First-principles data

| Formula | Space group | System | Functional | Remark | Result |
|---|---|---|---|---|---|
| CH(ad) + O(ad) → C(ad) + OH(ad) on (10-15)-oriented Ru | - | - | harmonic transition-state theory on optB88-vdW//rev-vdW-DF2 | the same calculation in rev-vdW-DF2 missed its lab check on barriers | log10 of the forward rate constant in s⁻¹ (200 °C, per site at unit coverages) 1.2; log10 of the forward rate constant in s⁻¹ (300 °C, per site at unit coverages) 3.2; log10 of the forward rate constant in s⁻¹ (400 °C, per site at unit coverages) 4.7; log10 of the backward rate constant in s⁻¹ (300 °C, per site at unit coverages) 6.5 |
| diamond-cubic Ge | Fd-3m | interstitial H, at the measured lattice, charge -1, C3v symmetry, local vibrational mode: the highest of 2, mainly a stretch of Ge-H | r²SCAN | the cell may be too small; the neighbours' giving way would lower it by roughly 3% | anharmonic fundamental wavenumber (along this mode alone) 1331 cm-1; anharmonic first-overtone wavenumber 2575 cm-1; anharmonic fundamental wavenumber (with D in place of H) 964 cm-1; anharmonic H/D wavenumber ratio 1.381; anharmonic change of the wavenumber (from the harmonic one) -6.8 % |
| initially bare amorphous HfO2, after adsorbing 15.1 HF per nm² | - | 1.20 nm² cell | r2SCAN+rVV10 | a rebuilt layer, which a real surface needn't reach; one patch of a glass that a learned potential made | mean Bader charge before the modification (lifted surface Hf bonded to 6 F of the added atoms) 2.66 e; mean Bader charge after the modification (lifted surface Hf bonded to 6 F of the added atoms) 2.89 e |
| amorphous SiO2 with 4.1 OH/nm² | - | reaction O-[C4H12NSi]* + AlMe2(OiPr) → O-AlMe(OiPr)* + [C4H12NSi]Me (AlMe2(OiPr) = isopropoxodimethylaluminium) at a full inhibitor layer of bis(dimethylamino)dimethylsilane (bound by SiMe2(NMe2)2 + H* → SiC4H12N* + C2H7N; 2.1 per nm²), less one molecule per cell,, 1.45 nm² surface unit cell, gas-phase pressure of 10 Pa | transition-state theory on optB88-vdW//r2SCAN+rVV10 | not checked against measurements; one patch of a glass that a learned potential made; the reference layer relaxed to a lower form; the slab has a lower form; with estimated vibrations | log10 of the rate constant of the reaction from the adsorbed state in s⁻¹ (250 °C) -9.5 |
| otherwise H-covered 4H-SiC(000-1) | - | reaction Cl* + H* → HCl(g) (recombinative desorption) at two neighbouring top atoms (C-Cl and C-H), 0.98 nm² supercell | rev-vdW-DF2//r2SCAN+rVV10 | not checked against measurements | reaction energy (to the separated products) 3.61 eV |
| Hf2Si | I4/mcm | jump of one host Hf atom into a neighboring Hf vacancy, 2.91 Å jump with fractional vector -0.31, 0.31, 0 | LAK + a wind-force scattering model | the same calculation in r2SCAN missed its lab check; its sign is often wrong in transition metals | electron-wind coefficient K, the wind's effective charge times the resistivity (negative if pushed along the electron flow) (current along the jump) 223 μΩ cm |
| amorphous TiO2 with 4.1 OH per nm² | - | reaction O-[C5H13O2Si]* + MoCl5 → O-MoCl4* + [C5H13O2Si]Cl at a full inhibitor layer of trimethoxy(propyl)silane (bound by Si(nPr)(OMe)3 + H* → SiC5H13O2* + CH4O; 2.0 per nm²), 1.46 nm² cell | r2SCAN+rVV10 | an unconfirmed saddle; one patch of a glass that a learned potential made | Bader charge of the reacting O atom at the transition state -1.26 e; Bader charge of the reacting Si atom at the transition state 3.10 e; Bader charge of the reacting Mo atom at the transition state 2.21 e; Bader charge of the reacting Cl atom at the transition state -0.61 e |
| amorphous InGaZnO4 (cooled at 270 K/ps) | - | H atom (neighbours Zn at 1.71 Å (which has 3 O), In at 1.80 Å (5 O); nearest O at 2.66 and 2.69 Å) at interstitial H (charge -1; as H on metal; nearest metals Zn at 1.7 Å, In at 1.8 Å, Zn at 2.9 Å, Ga at 3.2 Å and In at 3.4 Å) | r²SCAN | such values missed their lab check, which had only other elements; a learned potential made the glass; usually not the lowest form at this charge; includes a lasting rearrangement of the glass | quadrupole coupling C_Q of ²H 0.088 MHz; field-gradient asymmetry η 0.01 |
| amorphous mixed oxide of indium, gallium and zinc in the atomic proportions 4:1:1 | - | O atom (bonded to 2 In and 1 Ga at 1.93 to 2.14 Å), no defects, quench #1 | HSE06 on r2SCAN geometries | such values missed their lab check; a learned potential made the glass | quadrupole coupling C_Q of ¹⁷O -3.86 MHz |
| HBr* + * → Br* + H* on Mo(111), with * a surface site | - | - | harmonic transition-state theory on r2SCAN+rVV10//rev-vdW-DF2 | the same calculation in rev-vdW-DF2 missed its lab check on barriers; the saddle is mainly another motion than the bond's breaking | log10 of the forward rate constant in s⁻¹ (200 °C) 12.7; log10 of the forward rate constant in s⁻¹ (300 °C) 12.8; log10 of the forward rate constant in s⁻¹ (400 °C) 12.8; log10 of the backward rate constant in s⁻¹ (300 °C, per site at unit coverages) -11.3; log10 of the reaction probability per collision from the gas (300 °C) 0.0 |
| reaction Ir(acac)* → Ir* + acac* on Si-terminated IrSi(011) (axes b < a < c) | - | acac: acetylacetonate | r2SCAN+rVV10//rev-vdW-DF2 | the same calculation in rev-vdW-DF2 missed its lab check; the barrier may be too low, as DFT didn't follow the whole path | activation barrier from the adsorbed reactant 0.97 eV |
| gas-phase reaction MgCl(NHMe) → MgCl + NHMe | - | - | PBE0-D3(BJ) | - | Mg-N distance to the leaving ligand in the reactant 1.878 Å; total Wiberg-Mayer bond order to the leaving ligand 0.42; relaxed force constant of the bond that breaks 284 N/m; Bader charge on the leaving ligand in the reactant -0.83 e; electronic dissociation energy to unrelaxed fragments 295 kJ/mol |
| cluster of 6 Ni atoms on the clean (100) surface of distorted cubic TaN | - | adsorption only, no surface reaction | PBEsol | the same calculation in r2SCAN+rVV10 missed its lab check; rests on an intact structure that is metastable against reacting with the surface; the heaped form may be barely stable, or a saddle; a soft, vacancy-free slab, unlike the real crystal; the flat form isn't level | energy of the heaped or upright form less the flat-lying form 0.20 eV |
| hydroxylated bixbyite In2O3(111), with 3.4 bridging OH per nm², after replacing 1.1 OH per nm² by Cl | - | 1.78 nm² cell | r2SCAN+rVV10 | - | shift of the vacuum level from the unmodified surface (against the potential deep in the slab) 0.71 eV |
| 3C-SiC crystal (F-43m) with 3.0×10²¹ aluminum atoms per cubic centimeter incorporated on 6.25% of its silicon sites | - | neutral dopants on a regular lattice, r2SCAN cell of the dopant-free crystal, SOC off | r²SCAN | the same calculation in HSE06 missed its lab check | computed change in the band gap (undoped host with as many holes in jellium) 0.077 eV; optical effective mass (undoped host with as many holes in jellium) 0.740 m_e; unscreened plasma energy (undoped host with as many holes in jellium) 2.37 eV |
| lone bismuth atom on a free-standing one-layer 1H-WSe2 membrane with one missing Se atom in the top face | - | adatom site after deposition from below | r2SCAN+rVV10 | this method missed its lab check | height above the sheet's mid-plane -4.85 Å |
| the reaction WOF3* → WOF2* + F* on Si-terminated tetragonal WSi2(112) | - | - | harmonic transition-state theory on rev-vdW-DF2 | this method missed its lab check on barriers; no saddle, as the path falls straight to the products | log10 of the forward rate constant in s⁻¹ (200 °C) 13.0; log10 of the forward rate constant in s⁻¹ (300 °C) 13.1; log10 of the forward rate constant in s⁻¹ (400 °C) 13.1; log10 of the backward rate constant in s⁻¹ (300 °C, per site at unit coverages) 8.8 |
| gaseous Ir(N2) | - | name: (dinitrogen)iridium | CCSD(T)//ωB97X-D3(BJ) | not checked against measurements; includes a large, rough spin-orbit shift; a ground state's spin is unsure | adiabatic electron affinity 1.38 eV; anion vertical detachment energy 1.38 eV |
| a free-standing (111) film of 5 cation layers cut from polar orthorhombic (Pca21) Hf0.5Zr0.5O2 | - | polar axis c, Hf and Zr in alternate planes, at -1.5% biaxial strain, with 1 × (OH⁻ added on the positive face and H⁺ added on the negative face) per 44 Å² cell | LDA on r2SCAN+rVV10 geometries | not checked against measurements; sensitive to the arrangement of H | vacuum level at the polarization's positive face minus that at its negative face 0.38 eV |
| the gas-phase abstraction ZnCl2 + SiCl3 → ZnCl + SiCl4 | - | - | CCSD(T)//ωB97X-D3(BJ) | the same calculation in ωB97M-V missed its lab check on activation energies; its basis overbinds saddles with such heavy atoms, so the barrier is probably too low | activation enthalpy at 298 K (from separated reactants, doublet path) 17.6 kJ/mol |
| IrF6 adsorbed on Ir(111) precovered with 15.5 Zn per nm² | - | 1.03 nm² cell | RPBE//rev-vdW-DF2 | the same calculation in rev-vdW-DF2 missed its lab check on clean surfaces | adsorption energy (negative if bound) -2.13 eV |
| Al(CH3)3Br* → Al(CH3)2Br* + CH3* on Al/Sc-terminated Al3Sc(111) | - | - | r2SCAN+rVV10//rev-vdW-DF2 | the same calculation in rev-vdW-DF2 missed its lab check; an adsorbate has partly split; an earlier saddle may be higher | activation barrier from the adsorbed reactant 0.26 eV |
| polar orthorhombic ZrO2 (space group 29) with a cation-site Ge fraction of 6.25% | - | (001) film, biaxial strain ε = -3%, one Zr30Ge2O64 quasirandom cell, lowest-lying unconstrained +P to −P path found, 32 f.u. | PBEsol | not checked against measurements; the path passes a structure below both polar states | switching barrier 8.9 meV per formula unit |
| wurtzite AlN containing 16.7 at.% gadolinium relative to total cations | - | fully relaxed, single Al40Gd8N48 SQS | HSE06 | this method missed its lab check; 4f levels left out | computed band gap (counting any defect levels) 4.45 eV |
| gas-phase reaction Al(Me-amd)(CH3)2 → AlH(CH3)2 + CH3NC(CH3)NCH2 | - | Me-amd: N,N'-dimethylacetamidinate | transition-state theory on ωB97M(2)//ωB97M-V with Lindemann falloff | the same calculation in ωB97M-V missed its lab check on main-group rates; the saddle lies below the separated products; a bond opens before this saddle, over an unknown barrier | log10 of an upper bound on the rate constant in s⁻¹ (300 °C, in 100 Pa of N2) -9.0 |
| the gas-phase dissociative ionization e⁻ + W(SiMe3)F5 → W(SiMe3)F4⁺ + F + 2 e⁻ | - | - | ωB97M-V//ωB97X-D3(BJ) | not checked against measurements; a ground state's spin is unsure | thermochemical threshold energy at 0 K 11.94 eV |
| reaction Al(dmap)Cl2* → Al(dmap)Cl* + Cl* on Al/Ni-terminated NiAl(110) | - | dmap: 1-dimethylamino-2-propoxide | r2SCAN+rVV10//rev-vdW-DF2 | the same calculation in rev-vdW-DF2 missed its lab check; an adsorbate has partly split; the saddle has no imaginary mode on a rigid slab; the top lies below the separated reactants or products | activation barrier from the adsorbed reactant 0.00 eV |
| amorphous mixed oxide of indium, gallium and zinc in the atomic proportions 1:1:2 | - | O atom (bonded to 1 In, 1 Ga and 2 Zn at 1.91 to 2.43 Å), no defects, quench #3 | HSE06 on r2SCAN geometries | such values missed their lab check; a learned potential made the glass | quadrupole coupling C_Q of ¹⁷O 3.73 MHz |
| free-standing (111) slab of polar orthorhombic (Pca21) ZrO2 with 5 cation layers | - | polar axis [001], 4 added O (peroxo) per side per 46 Å² cell | r2SCAN+rVV10 | not checked against measurements | mean bond length of O bound to 3 cations (at the polarization's positive face) 2.09 Å; mean Bader charge of O bound to 3 cations (at the polarization's positive face) -1.30 e; mean bond length of O bound to 4 cations (at the polarization's positive face) 2.21 Å; mean Bader charge of O bound to 4 cations (at the polarization's positive face) -1.34 e; mean bond length of peroxide O bound to 2 cations (at the polarization's positive face) 2.21 Å; mean Bader charge of peroxide O bound to 2 cations (at the polarization's positive face) -0.64 e |
| cyclo[CH2CH2CH2CH2CH2CH2CH2CH2] ring on Al-terminated CuAl2(001) (θ phase) | - | - | optB88-vdW//rev-vdW-DF2 | the same calculation in rev-vdW-DF2 missed its lab check on binding energies | harmonic free energy of adsorption at 10 Pa (200 °C) 0.55 eV; harmonic free energy of adsorption at 10 Pa (300 °C) 0.80 eV; harmonic free energy of adsorption at 10 Pa (400 °C) 1.04 eV |
| CF2/β-Mo2N(001) (clean surface) | - | non-dissociative adsorption, θ = 0.69 nm⁻² | r2SCAN+rVV10 | the surface is metastable, as it has a lower form; at best metastable, as a reacted form is lower in r2SCAN+rVV10; a bond of the surface opens | shortest bond from adsorbate F to surface Mo 2.32 Å; shortest bond from adsorbate C to surface Mo 2.11 Å; largest change in C-F bond length on adsorption 0.208 Å |
| Si(100)-p(2×2) (clean, buckled dimers) | - | surface Si atom (bonded to 3 Si, and to O of the adsorbate; 0.3 Å below the adsorbate-free surface's top heavy atom) beside the adsorbed product of the step MoO2Cl2 → MoO2Cl* + Cl*, adsorbate coverage of 0.85 per nm² | PBEsol ΔSCF on r2SCAN+rVV10 geometries | its lab check passed, but had no case like this; the product may have lower forms; less sure, as electrons probably drifted into a level that the hole pulls down | core-level Si 2p3/2 binding energy (from the vacuum level of the adsorbate-free surface, calibrated to one measured line) 105.14 eV; core-level Si 2p3/2 binding-energy shift (relative to the substrate's own line) 0.80 eV |